Calculated properties

intermetallic CoNi2Al4 in R-3m, No. 166, Fe_Ni, 1 in 8; SevenNet-l3i5 (machine-learned potential); substitutional energy 0.67 eV
palladium boride Pd13B2 in P-1, No. 2, Li_Pd (site 6 of 7), 1 in 26; SevenNet-0 (machine-learned potential); substitutional energy -0.72 eV
FNaO4SZn in C2/c, No. 15, Cl_O (site 2 of 2), 1 in 16; DFT (r2SCAN); substitutional energy 3.15 eV
A15 AuV3, Co_Au, 1 in 8; rev-vdW-DF2 (remark: doubtful: it includes the strain energy of another functional's geometry); substitutional energy -0.49 eV
Ni6S2Si in I4mm, No. 107, Ga_Si, 1 in 4; hybrid DFT (HSE06) (remark: doubtful: the cells may differ in a second way, such as a distortion that only some of them made, so their differences needn't come from the stated change); substitutional energy 0.20 eV
intermetallic LaPd4Ag2 in I4/mmm, No. 139, Au_Ag, 1 in 8; DFT (PBEsol); substitutional energy -0.35 eV
Au7Ag6 in R-3m, Pb substituting for Ag (16-fold site), 1 in 24; DFT (r2SCAN); substitutional energy 0.02 eV
galena (PbS), Ru_Pb, 1 in 16; LAK (remark: doubtful: it includes the strain energy of another functional's geometry); substitutional energy 2.71 eV